Relaxed structures from a DFT study of interstitial H near the interface of amorphous SiO2 on β-Ga2O3(010)

They can include metastable forms and reference structures, such as a clean host or a free molecule. Learned potentials proposed many of the starting structures, and made any amorphous part.

A periodic cell (Ga64HO176Si40, net moment 1 μB), relaxed in r2SCAN:
281
Lattice="12.2476 0 0 -2.7362 11.2917 0 0 0 24.9266" pbc="T T T"
O 1.199 3.127 0.166
O 8.748 5.128 0.326
O 9.946 2.705 0.454
Ga 6.751 5.141 0.493
Ga 9.794 6.722 0.501
Ga 0.114 4.51 0.639
O 7.799 10.538 0.561
O 5.257 4.172 0.717
O 3.892 9.683 0.746
Ga 4.128 0.883 0.798
O 6.122 1.341 0.838
O 4.71 7.183 0.832
O 8.419 8.06 0.785
Ga 2.787 6.233 0.916
O 2.2 0.651 1.017
O 0.569 8.85 1.002
Ga 5.552 10.324 0.989
Ga -2.212 11.23 1.01
O 0.896 6.057 1.077
O -1.561 6.839 2.099
O -0.79 4.079 2.236
Ga 0.402 7.449 2.218
Ga 2.839 9.455 2.21
O -2.219 9.792 2.201
O -0.025 1.196 2.313
O 3.777 2.127 2.341
Ga 4.43 3.845 2.275
O 6.904 5.857 2.265
O 6.34 8.971 2.348
Ga 7.091 1.511 2.432
O 7.816 3.206 2.383
Ga 9.715 3.366 2.43
O 3.151 5.137 2.409
Ga 5.671 7.222 2.402
O 2.444 7.628 2.387
O 1.798 10.949 2.375
O 8.355 0.171 2.492
Ga 1.861 1.776 2.46
Ga 8.284 9.092 2.496
Ga 9.835 6.554 3.727
Ga -1.07 9.931 3.707
Ga 11.225 0.888 3.802
O 1.53 2.975 3.844
Ga 0.267 4.308 3.759
Ga 7.221 4.557 3.765
O 9.212 4.802 3.768
O 0.074 8.514 3.784
O 3.935 9.618 3.802
O 2.277 0.403 3.886
Ga 4.298 0.655 3.925
O 6.106 1.296 3.944
O 9.968 2.216 3.868
O 5.399 3.977 3.853
O 0.866 6.043 3.892
Ga 2.868 6.33 3.894
O 4.733 6.925 3.919
O 8.551 7.873 3.862
Ga 5.766 10.201 3.936
O 7.826 10.435 3.883
O -0.712 4.023 5.298
O 7.002 5.693 5.342
O -1.472 6.729 5.301
Ga 0.375 7.329 5.345
Ga 2.975 9.37 5.347
O -2.053 9.696 5.289
O 8.324 0.053 5.449
O -0.046 1.089 5.355
Ga 1.784 1.706 5.352
O 3.764 1.974 5.376
O 7.732 3.184 5.36
Ga 9.703 3.431 5.37
Ga 4.385 3.748 5.399
O 3.152 5.11 5.394
Ga 5.766 7.044 5.433
O 2.363 7.611 5.386
O 6.331 8.836 5.371
Ga 8.346 9.098 5.384
O 1.728 10.72 5.418
Ga 7.124 1.438 5.461
O 9.945 2.176 6.824
O 1.553 2.871 6.838
Ga 0.32 4.225 6.804
O 9.215 4.711 6.824
Ga 9.768 6.488 6.831
O 8.561 7.873 6.834
Ga -1.057 9.854 6.841
O 2.285 0.342 6.893
Ga 11.193 0.847 6.87
O 6.074 1.178 6.946
Ga 7.208 4.477 6.861
O 0.893 5.981 6.887
Ga 2.911 6.249 6.93
O 0.125 8.462 6.897
O 3.95 9.545 6.909
Ga 5.8 10.11 6.911
O 7.833 10.385 6.879
Ga 4.259 0.595 6.951
O 5.362 3.9 6.961
O 4.773 6.841 6.958
Ga 1.783 1.66 8.303
O 7.724 3.069 8.334
Ga 9.731 3.313 8.325
O -0.684 3.93 8.307
Ga 8.331 9.06 8.341
O 8.309 0.029 8.419
O -0.023 0.976 8.392
O 3.134 5.056 8.442
O 7.093 5.663 8.384
O -1.499 6.619 8.389
Ga 0.349 7.22 8.421
O 2.341 7.563 8.407
O 6.322 8.804 8.395
Ga 2.941 9.326 8.443
O -2.065 9.612 8.373
Ga 7.043 1.352 8.495
O 3.757 1.951 8.475
Ga 5.818 6.989 8.493
O 1.707 10.693 8.501
Ga 4.427 3.748 8.596
O 10.071 2.076 9.834
O 1.444 2.75 9.814
Ga 0.276 4.157 9.835
O 9.314 4.549 9.754
O 8.512 7.781 9.76
Ga 11.255 0.729 9.944
Ga 7.35 4.348 9.878
O 0.883 5.878 9.919
Ga 2.882 6.276 9.942
Ga 9.715 6.372 9.893
Ga -1.09 9.685 9.933
Ga 5.789 10.122 9.859
O 7.811 10.338 9.876
O 2.254 0.169 9.97
Ga 4.198 0.623 10.015
O 6.012 1.173 10.02
O 4.774 6.877 9.982
O -0.074 8.204 10.018
O 3.936 9.593 9.964
O 5.502 4.095 10.07
O 7.847 3.089 11.239
Ga 1.756 1.618 11.269
Ga 9.721 3.185 11.302
O 3.468 5.06 11.332
O 2.376 7.54 11.306
Ga 8.118 8.741 11.298
O 3.599 1.841 11.417
O -0.648 3.797 11.421
Ga 5.292 5.747 11.356
O 7.223 5.706 11.388
O 9.904 9.56 11.386
O 8.165 0.111 11.488
O 6.29 9.133 11.502
O 0.048 0.806 11.6
Ga 6.986 1.539 11.564
Ga 0.582 7.139 11.636
Ga 3.063 9.19 11.563
O 9.847 6.141 11.702
O 1.607 10.38 11.779
Ga 3.454 3.498 12.155
O 1.647 3.143 12.543
Si 8.405 6.23 12.477
Si -2.255 10.747 12.489
Si 5.553 10.157 12.575
O -0.033 8.486 12.718
Si 0.301 4.114 12.769
O 0.598 5.665 12.761
O 8.131 7.763 12.832
O 9.812 2.297 12.891
O -0.711 11.055 12.866
O 5.9 1.529 12.986
O 4.136 9.558 12.974
Si 0.548 9.942 12.973
O 5.069 6.287 13.109
O 4.608 3.763 13.693
O 9.034 10.416 13.701
O 8.483 5.288 13.782
O 6.431 10.623 13.826
O -0.385 3.456 14.07
Si 5.727 2.543 14.18
Si 10.528 2.553 14.297
Si 4.545 5.402 14.306
O 1.079 9.998 14.504
O 7.087 3.256 14.577
Si 7.79 10.865 14.655
O 3.006 5.54 14.82
O 10.803 1.117 15.017
Si 8.29 4.248 14.994
O 9.601 3.394 15.312
O 5.047 1.835 15.437
O 5.54 5.443 15.549
O 1.311 7.518 15.623
Si 1.279 9.142 15.863
O 7.71 9.936 15.957
Si 2.348 6.343 16.086
O 7.934 4.978 16.383
O 7.067 7.415 16.379
O 2.697 9.571 16.506
Si 6.639 5.897 16.641
O 5.216 9.257 16.625
O 3.621 7.113 16.75
Si 6.781 8.932 16.809
Si 4.624 2.042 16.966
O 0.174 9.536 16.983
O 3.104 1.521 17.081
O 1.654 5.289 17.136
Si 3.838 8.666 17.191
O 4.702 3.603 17.405
O 5.579 1.21 17.975
O 6.11 5.64 18.154
O 0.827 1.924 18.344
O 10.546 2.166 18.379
O 7.066 9.055 18.378
Si 2.345 1.431 18.501
O 7.987 2.038 18.494
O 8.809 10.995 18.458
Si 0.012 9.72 18.588
Si 5.28 4.377 18.724
Si 1.101 5.5 18.672
O -0.51 5.393 18.761
O 3.72 8.642 18.812
Si 11.747 1.244 18.926
O 1.586 7.003 18.978
O -1.136 8.685 19.028
O -0.444 11.204 18.997
Si 6.532 1.78 19.156
Si 9.273 2.69 19.217
O 9.392 4.294 19.343
Si 7.889 9.996 19.365
O 1.359 9.49 19.457
O 3.122 2.373 19.555
O 6.091 3.283 19.603
Si 2.373 8.242 19.631
O 4.109 4.858 19.72
O 1.62 4.485 19.839
Si 10.552 5.294 19.862
O 9.817 6.702 20.071
Si 10.166 8.255 20.246
Si 3.013 3.806 20.315
O 8.792 9.063 20.297
O 6.921 10.846 20.341
O 6.478 0.765 20.4
O 11.668 1.187 20.562
O 9.266 2.119 20.735
Si 10.174 0.856 21.192
O 2.678 7.843 21.15
O -1.036 4.896 21.305
O -1.359 8.572 21.654
Si 5.786 0.424 21.826
O 4.277 1 21.84
O 3.27 3.473 21.886
O 3.229 10.148 22.126
Si 2.93 8.618 22.544
O 10.078 0.597 22.736
Si 11.088 4.206 22.745
Si 3.472 2.077 22.76
O -0.185 2.921 22.807
O 9.519 3.759 22.927
O 6.582 1.227 22.976
O 1.97 1.507 22.999
O 4.216 7.871 23.209
Si -1.815 8.72 23.182
O 8.88 9.29 23.357
O 1.608 8.487 23.474
Si 0.787 2.154 23.855
O 10.441 7.297 23.888
O -0.796 9.745 23.911
O 6.428 6.335 24.039
O 4.131 2.219 24.235
O -0.943 4.964 24.162
Si 5.35 7.502 24.275
Si 7.052 1.548 24.442
O 7.519 3.127 24.423
Si 9.033 3.716 24.448
H 2.995 5.803 24.386
O 6.277 8.918 24.365
O -0.121 0.916 24.471
Ga 10.227 0.952 24.476
Si 0.741 9.469 24.47
O 1.572 10.85 24.459
Si 7.882 9.137 24.594
O 8.363 0.603 24.789

A periodic cell (Ga64HO176Si40, charge +1), relaxed in r2SCAN:
281
Lattice="12.2476 0 0 -2.7362 11.2917 0 0 0 24.9266" pbc="T T T"
O 9.988 2.677 0.324
Ga 0.203 4.629 0.499
O 8.754 4.9 0.514
O 7.905 10.569 0.505
Ga 6.887 5.194 0.634
Ga 4.075 0.901 0.671
O 6.125 1.283 0.803
O 5.406 4.216 0.767
O 4.628 7.071 0.795
O 3.925 9.615 0.79
O 1.127 6.147 0.889
O 8.54 8.175 0.871
O 0.075 8.654 0.882
Ga 0.435 0.036 0.978
O 2.147 0.671 0.985
Ga -1.764 8.043 0.963
Ga 5.525 10.337 1.001
Ga 2.902 6.458 1.181
O -0.744 4.215 2.071
O -2.148 9.748 2.133
Ga 4.508 3.858 2.241
O -0.02 1.219 2.314
O 3.782 2.156 2.29
Ga 9.666 3.592 2.279
O -1.351 6.902 2.304
O 6.312 8.989 2.344
Ga 2.929 9.629 2.269
Ga 7.089 1.566 2.387
O 7.783 3.255 2.408
O 6.948 5.985 2.373
Ga 5.648 7.247 2.432
Ga 0.53 7.42 2.402
O 2.416 7.8 2.425
O 1.696 10.939 2.381
O 8.35 0.207 2.488
Ga 1.893 1.781 2.453
O 3.218 5.195 2.472
Ga 8.221 9.16 2.539
O 10.015 2.397 3.74
Ga 0.248 4.331 3.674
O 9.223 4.889 3.745
Ga 11.18 1.002 3.78
O 1.521 3.017 3.796
Ga 7.213 4.606 3.796
O 0.922 6.072 3.844
Ga 9.844 6.62 3.8
Ga -1.024 9.977 3.752
O 7.832 10.517 3.849
O 2.268 0.453 3.884
Ga 4.301 0.701 3.91
O 6.11 1.317 3.911
O 5.392 4.024 3.877
O 8.599 7.969 3.892
O 0.171 8.612 3.872
O 3.956 9.689 3.859
Ga 2.91 6.298 4.04
O 4.705 7 3.956
Ga 5.772 10.279 3.962
O -0.692 4.111 5.242
O -0.063 1.151 5.322
Ga 1.774 1.757 5.341
O 7.741 3.242 5.339
Ga 9.716 3.502 5.315
O -2.033 9.756 5.307
Ga 7.123 1.496 5.436
O 3.76 2.011 5.356
Ga 4.41 3.762 5.425
O 7.008 5.751 5.362
O -1.438 6.799 5.354
Ga 0.395 7.399 5.429
O 2.376 7.639 5.413
O 6.351 8.898 5.365
Ga 8.368 9.161 5.425
Ga 2.965 9.414 5.382
O 1.728 10.768 5.419
O 8.353 0.132 5.459
O 3.155 5.111 5.478
Ga 5.785 7.108 5.463
O 9.971 2.248 6.776
O 1.548 2.919 6.817
Ga 0.324 4.281 6.772
O 9.233 4.766 6.799
O 2.289 0.396 6.886
Ga 11.201 0.905 6.858
O 6.082 1.226 6.926
Ga 7.229 4.525 6.875
O 0.907 6.035 6.889
Ga 9.78 6.539 6.874
O 8.575 7.926 6.856
O 3.962 9.589 6.921
Ga -1.045 9.909 6.879
Ga 5.811 10.168 6.927
O 7.845 10.439 6.876
Ga 4.266 0.636 6.954
O 5.384 3.938 6.979
Ga 2.933 6.285 7.006
O 4.787 6.886 6.98
O 0.155 8.532 6.955
Ga 1.788 1.714 8.293
O 7.749 3.111 8.314
Ga 9.754 3.357 8.306
O -0.665 3.98 8.283
O 8.316 0.074 8.425
O -0.009 1.015 8.373
O 7.116 5.709 8.39
O -1.478 6.667 8.417
O 2.361 7.601 8.433
O 6.333 8.85 8.397
Ga 8.339 9.108 8.376
O -2.055 9.651 8.399
Ga 7.052 1.4 8.48
O 3.764 1.993 8.464
O 3.149 5.083 8.481
Ga 5.841 7.033 8.519
Ga 0.368 7.262 8.472
Ga 2.96 9.367 8.467
O 1.724 10.735 8.499
Ga 4.45 3.781 8.617
O 9.339 4.585 9.741
O 10.104 2.115 9.812
O 1.446 2.78 9.81
Ga 0.283 4.192 9.827
O 8.521 7.815 9.779
Ga 11.281 0.763 9.939
Ga 7.385 4.382 9.88
O 0.899 5.91 9.925
Ga 9.728 6.406 9.914
Ga 5.807 10.17 9.877
O 7.822 10.381 9.868
O 2.27 0.198 9.973
Ga 4.208 0.665 10.011
O 6.026 1.212 10.005
Ga 2.899 6.302 9.991
O 4.795 6.905 10.002
O 3.951 9.626 9.986
Ga -1.077 9.717 9.963
O 5.536 4.124 10.074
O -0.053 8.243 10.056
O 7.881 3.106 11.223
Ga 1.767 1.646 11.267
Ga 9.75 3.195 11.303
O 2.386 7.566 11.335
Ga 8.139 8.748 11.338
O 3.612 1.87 11.406
O -0.632 3.823 11.417
O 3.501 5.08 11.352
O 7.261 5.729 11.377
Ga 5.329 5.761 11.362
O 9.911 9.585 11.403
O 8.186 0.132 11.488
O 6.322 9.165 11.514
O 0.066 0.827 11.604
Ga 7.009 1.563 11.55
Ga 3.071 9.22 11.59
O 9.877 6.169 11.714
Ga 0.591 7.171 11.678
O 1.613 10.394 11.824
Ga 3.469 3.516 12.171
O 1.661 3.162 12.539
Si 8.432 6.234 12.487
Si -2.245 10.772 12.51
Si 5.573 10.182 12.588
Si 0.315 4.131 12.772
O 0.615 5.68 12.77
O -0.035 8.505 12.759
O 9.841 2.294 12.886
O 8.146 7.761 12.861
O -0.702 11.074 12.896
O 5.924 1.531 12.965
O 4.16 9.576 12.986
Si 0.555 9.958 13.019
O 5.143 6.282 13.118
O 4.637 3.755 13.686
O 9.034 10.419 13.707
O 8.509 5.256 13.76
O 6.437 10.651 13.843
O -0.368 3.464 14.068
Si 5.751 2.528 14.174
Si 10.552 2.55 14.297
Si 4.588 5.391 14.296
O 7.108 3.237 14.59
O 1.085 9.999 14.554
Si 7.798 10.871 14.675
O 3.043 5.553 14.774
O 10.834 1.12 15.026
Si 8.312 4.236 14.989
O 9.622 3.383 15.314
O 5.058 1.793 15.407
O 5.555 5.386 15.557
O 1.347 7.501 15.619
Si 1.295 9.117 15.897
O 7.7 9.937 15.974
Si 2.4 6.332 16.057
O 7.016 7.404 16.334
O 7.972 4.996 16.364
Si 6.653 5.875 16.633
O 2.704 9.544 16.568
O 3.667 7.101 16.737
O 5.226 9.282 16.745
Si 6.79 8.911 16.824
Si 4.616 1.989 16.932
O 3.088 1.486 17.031
O 0.185 9.461 17.029
O 1.736 5.247 17.091
Si 3.847 8.637 17.248
O 4.728 3.545 17.379
O 5.527 1.124 17.954
O 6.146 5.58 18.147
O 0.833 1.859 18.326
O 10.528 1.948 18.317
O 7.164 8.939 18.382
Si 2.36 1.385 18.467
O 7.964 1.831 18.469
O 8.923 10.859 18.496
O -0.493 5.255 18.569
Si 1.118 5.426 18.598
Si 0.033 9.67 18.63
Si 5.316 4.308 18.698
Si 11.782 1.132 18.907
O 3.699 8.537 18.868
O 1.521 6.944 18.957
O -0.396 11.17 18.999
Si 6.497 1.663 19.132
Si 9.259 2.525 19.122
O 9.373 4.133 19.108
O -1.119 8.657 19.105
Si 7.947 9.897 19.379
O 3.143 2.334 19.507
O 1.358 9.415 19.528
O 6.125 3.192 19.559
Si 10.499 5.178 19.583
O 4.145 4.801 19.691
O 9.718 6.577 19.691
Si 2.339 8.135 19.661
O 1.636 4.44 19.792
Si 10.108 8.054 20.164
Si 3.034 3.76 20.273
O 6.955 10.783 20.299
O 6.415 0.649 20.38
O 8.809 8.963 20.364
O 11.686 1.134 20.545
O 9.287 2.08 20.692
Si 10.185 0.803 21.148
O -1.12 4.855 21.066
O 2.611 7.669 21.184
O -1.49 7.983 21.656
Si 5.695 0.288 21.786
O 4.204 0.894 21.806
O 3.29 3.427 21.841
O 3.089 9.998 22.081
Si 11.075 4.261 22.536
Si 2.885 8.479 22.554
O 10.061 0.529 22.688
Si 3.441 2.017 22.72
O -0.307 2.934 22.727
O 1.892 1.518 22.863
O 6.514 0.989 22.973
O 9.536 4.04 22.963
Si -1.847 8.53 23.103
O 4.215 7.778 23.222
O 8.872 9.117 23.326
O 1.627 8.297 23.586
O -0.773 9.632 23.611
Si 0.741 2.189 23.726
O -0.572 5.239 23.764
H -1.059 6.175 23.911
O 6.526 6.376 24.139
O 4.063 2.157 24.178
O 7.545 2.958 24.207
O -1.742 7.313 24.179
Si 5.386 7.476 24.271
O -0.133 0.969 24.396
Ga 10.211 0.956 24.407
Si 7.038 1.431 24.382
Si 8.965 3.673 24.417
O 6.293 8.898 24.443
Si 0.661 9.354 24.408
Si 7.911 9.12 24.61
O 1.498 10.665 24.584
O 8.376 0.524 24.758
O 1.183 3.218 24.903

A periodic cell (Ga64HO176Si40, net moment 1 μB), relaxed in r2SCAN:
281
Lattice="12.2476 0 0 -2.7362 11.2917 0 0 0 24.9266" pbc="T T T"
O 1.165 3.13 0.026
O 10.013 2.756 0.338
O 8.765 5.104 0.385
O 7.877 10.537 0.544
Ga 0.179 4.516 0.569
Ga 6.722 5.237 0.579
Ga 4.085 0.9 0.675
Ga 9.651 6.75 0.734
O 6.133 1.329 0.792
O 5.405 4.106 0.781
O 4.774 7.116 0.843
O 3.905 9.64 0.767
Ga 2.789 6.346 0.943
O 8.362 8.073 0.87
O 2.154 0.661 0.998
O 0.86 6.096 1.014
O 0.446 8.819 0.997
Ga 5.5 10.35 1.016
Ga -2.263 11.248 1.028
O -0.791 4.124 2.149
Ga 4.429 3.877 2.238
O -1.58 6.857 2.223
Ga 2.845 9.508 2.211
O -2.241 9.818 2.241
O -0.049 1.237 2.303
O 3.765 2.148 2.314
O 6.994 5.965 2.329
Ga 0.39 7.471 2.257
O 1.767 10.969 2.346
Ga 7.071 1.563 2.387
O 7.841 3.243 2.359
Ga 9.717 3.422 2.424
O 3.125 5.162 2.407
Ga 5.69 7.274 2.44
O 2.409 7.677 2.423
O 6.338 9.028 2.378
O 8.346 0.223 2.496
Ga 1.875 1.774 2.456
Ga 8.264 9.156 2.567
Ga 0.256 4.34 3.719
Ga -1.079 9.959 3.735
Ga 11.226 0.938 3.809
O 1.504 2.998 3.817
O 5.393 4.027 3.845
Ga 7.214 4.595 3.772
O 9.217 4.832 3.794
Ga 9.804 6.594 3.838
O 0.064 8.548 3.824
O 3.932 9.659 3.816
O 2.263 0.434 3.888
Ga 4.295 0.696 3.878
O 6.101 1.343 3.914
O 9.983 2.275 3.858
O 0.842 6.079 3.873
Ga 2.862 6.353 3.903
O 4.726 6.96 3.933
O 8.536 7.927 3.924
O 7.811 10.495 3.922
Ga 5.749 10.262 3.951
Ga 1.782 1.748 5.342
O -0.711 4.068 5.274
O -2.06 9.736 5.322
O -0.046 1.129 5.36
Ga 7.108 1.48 5.439
O 3.757 2.013 5.359
O 7.727 3.224 5.354
Ga 9.701 3.474 5.368
Ga 4.384 3.786 5.385
O 3.139 5.14 5.402
O 7.006 5.735 5.355
O -1.472 6.769 5.375
Ga 5.765 7.084 5.447
Ga 0.375 7.369 5.373
O 2.356 7.64 5.396
O 6.319 8.88 5.396
Ga 8.336 9.148 5.434
Ga 2.962 9.405 5.351
O 1.725 10.765 5.396
O 8.313 0.102 5.465
O 9.95 2.216 6.819
O 1.549 2.913 6.828
Ga 0.315 4.267 6.787
O 9.215 4.745 6.835
O 2.285 0.382 6.896
Ga 4.255 0.629 6.924
Ga 11.193 0.884 6.875
O 6.067 1.221 6.932
Ga 7.206 4.511 6.863
O 0.891 6.02 6.895
Ga 2.909 6.284 6.94
Ga 9.755 6.525 6.891
O 8.549 7.909 6.874
O 0.134 8.506 6.928
O 3.936 9.579 6.917
Ga -1.056 9.892 6.869
Ga 5.786 10.145 6.922
O 7.826 10.425 6.904
O 5.359 3.938 6.954
O 4.77 6.872 6.97
Ga 1.777 1.705 8.291
O 7.727 3.098 8.33
Ga 9.737 3.344 8.326
O -0.678 3.962 8.3
O 8.3 0.055 8.43
O -0.02 1.006 8.395
O 3.131 5.088 8.45
O 7.094 5.692 8.389
O -1.492 6.651 8.428
Ga 0.355 7.255 8.446
O 2.342 7.595 8.424
O 6.315 8.836 8.414
Ga 8.326 9.099 8.377
O -2.064 9.642 8.4
Ga 7.041 1.383 8.48
O 3.753 1.994 8.467
Ga 5.821 7.02 8.502
Ga 2.936 9.361 8.457
O 1.708 10.736 8.489
Ga 4.43 3.789 8.589
O 10.08 2.101 9.834
O 1.445 2.772 9.817
Ga 0.278 4.183 9.833
O 9.322 4.574 9.759
O 8.512 7.805 9.784
Ga 7.359 4.369 9.876
O 0.885 5.903 9.931
Ga 9.717 6.396 9.924
Ga 5.782 10.146 9.874
O 7.809 10.367 9.891
O 2.263 0.19 9.982
Ga 4.195 0.687 9.974
Ga 11.263 0.753 9.952
O 6.016 1.203 10.008
Ga 2.883 6.304 9.956
O 4.776 6.902 9.989
O -0.058 8.235 10.046
O 3.924 9.62 9.985
Ga -1.082 9.709 9.957
O 5.508 4.119 10.065
O 7.854 3.106 11.236
Ga 1.762 1.632 11.268
Ga 9.727 3.204 11.307
O 3.478 5.081 11.341
Ga 5.305 5.759 11.346
O 2.381 7.553 11.33
Ga 8.121 8.754 11.327
O 3.608 1.858 11.411
O -0.64 3.811 11.423
O 7.237 5.724 11.376
O 9.905 9.575 11.405
O 8.169 0.121 11.497
O 6.297 9.149 11.516
O 0.057 0.821 11.613
Ga 6.995 1.553 11.551
Ga 3.053 9.21 11.59
O 9.855 6.152 11.726
Ga 0.587 7.156 11.663
O 1.603 10.373 11.851
Ga 3.463 3.513 12.15
O 1.657 3.153 12.544
Si 8.404 6.234 12.485
Si -2.254 10.762 12.51
Si 5.555 10.169 12.589
Si 0.31 4.121 12.772
O 0.606 5.671 12.773
O -0.046 8.478 12.763
O 9.817 2.307 12.894
O 8.13 7.765 12.854
O -0.714 11.056 12.903
O 5.921 1.524 12.977
O 4.144 9.562 12.991
Si 0.538 9.934 13.027
O 5.127 6.285 13.105
O 4.633 3.756 13.677
O 9.023 10.42 13.711
O 8.472 5.268 13.771
O 6.425 10.633 13.846
O -0.374 3.454 14.071
Si 5.741 2.53 14.175
Si 10.536 2.557 14.3
Si 4.58 5.392 14.283
O 7.098 3.232 14.607
O 1.044 9.987 14.571
Si 7.785 10.87 14.674
O 3.038 5.555 14.77
O 10.806 1.123 15.025
Si 8.295 4.242 14.996
O 9.615 3.402 15.318
O 5.043 1.803 15.412
O 5.549 5.396 15.545
O 1.338 7.498 15.629
Si 1.275 9.113 15.911
O 7.704 9.945 15.981
Si 2.405 6.339 16.053
O 7.007 7.415 16.341
O 7.955 5.002 16.373
Si 6.636 5.886 16.63
O 2.689 9.555 16.561
O 3.674 7.121 16.715
O 5.224 9.305 16.72
Si 6.785 8.925 16.829
Si 4.62 1.993 16.943
O 3.101 1.465 17.051
O 1.756 5.255 17.094
O 0.17 9.442 17.053
Si 3.848 8.657 17.228
O 4.715 3.552 17.386
O 5.553 1.144 17.956
O 6.12 5.599 18.142
O 0.841 1.841 18.334
O 10.546 1.932 18.326
O 7.144 8.954 18.391
Si 2.37 1.373 18.486
O 7.986 1.856 18.473
O 8.935 10.837 18.519
O -0.473 5.304 18.564
Si 1.142 5.445 18.601
Si 5.305 4.319 18.702
Si 0.034 9.659 18.656
O 3.724 8.564 18.845
Si 11.794 1.11 18.923
O 1.57 6.954 18.965
O -0.397 11.16 19.021
Si 6.519 1.687 19.139
Si 9.287 2.532 19.131
O 9.416 4.14 19.104
O -1.104 8.643 19.156
Si 7.952 9.879 19.403
O 3.149 2.333 19.515
O 1.382 9.428 19.52
O 6.141 3.219 19.552
Si 10.547 5.169 19.606
O 4.141 4.799 19.707
Si 2.378 8.161 19.662
O 1.638 4.437 19.782
O 9.779 6.559 19.83
Si 3.027 3.758 20.288
Si 10.142 8.063 20.254
O 6.971 10.777 20.325
O 6.449 0.687 20.391
O 8.803 8.929 20.378
O 11.7 1.12 20.559
O 9.314 2.084 20.7
O -1.03 4.739 21.039
Si 10.199 0.8 21.171
O 2.671 7.727 21.177
O -1.446 8.079 21.732
Si 5.745 0.341 21.817
O 4.254 0.949 21.814
O 3.25 3.427 21.854
O 3.176 10.057 22.098
Si 11.149 4.179 22.518
Si 2.916 8.533 22.563
O 10.061 0.542 22.713
Si 3.45 2.026 22.748
O -0.314 2.815 22.76
O 1.915 1.47 22.886
O 6.576 1.108 22.963
O 9.595 4.068 22.96
O 4.226 7.813 23.226
Si -1.808 8.508 23.23
O 8.894 9.062 23.396
O 1.614 8.377 23.514
O -0.421 5.141 23.704
Si 0.756 2.099 23.767
H -0.843 6.08 23.801
O -0.783 9.598 23.787
O 6.517 6.39 24.064
O -1.731 7.145 24.124
O 4.05 2.212 24.204
O 7.569 3.066 24.272
Si 5.381 7.513 24.29
O -0.127 0.886 24.433
Ga 10.23 0.951 24.444
Si 7.064 1.512 24.401
Si 9.011 3.738 24.413
O 6.273 8.948 24.379
O 1.512 10.785 24.439
Si 0.734 9.41 24.467
Si 7.875 9.12 24.625
O 8.395 0.597 24.795
